Crystal & Space group & Case & Method & Result \\
\hline
Sn$_6$Zn$_3$La$_2$ & Cmcm & Mössbauer signal from 119Sn nuclei & r2SCAN & average Mössbauer isomer shift (IS) referenced to CaSnO$_3$ or SnO$_2$ 2.07 mm/s \\
AgNO3 & P21212 & - & HSE06 & calculated band-gap energy 3.86 eV \\
AgRuSr$_2$N & P4/mmm & - & r2SCAN & L* value 75; a* (CIELAB colour) 1; yellowness (b*) -1; chroma C* 2 \\
MnCoTe & F-43m & - & HSE06 & calculated band-gap energy 0.00 eV \\
Ir$_6$La$_4$O$_{19}$ & I23 & - & r2SCAN & distance between the nearest iridium and oxygen atoms 1.95 Å; distance between the nearest lanthanum and oxygen atoms 2.48 Å \\
Sc$_2$YLa & Amm2 & - & r2SCAN & first-neighbor distance r(Sc–Sc) 3.15 Å; distance between the nearest yttrium and scandium atoms 3.42 Å; first-neighbor distance r(La–La) 3.46 Å \\
Na$_2$KBS$_3$ & Pmmn & - & r2SCAN + SOC & SOC-induced valence-band spin splitting 0.00 meV; coefficient α of the SOC-induced valence-band spin splitting 0.00 eV Å; conduction-band spin splitting 0.00 meV; spin-splitting parameter α of the conduction band 0.00 eV Å \\
K$_3$NaSe$_2$O$_6$ & P-3m1 & - & r2SCAN shifted to the HSE06 gap & refractive index n (λ → ∞) 1.65; electronic contribution to the dielectric constant 2.74; refractive index at 589 nm 1.68; optical anisotropy Δn in the long-wavelength limit 0.105; birefringence Δn at 589 nm 0.113; Abbe coefficient 40 \\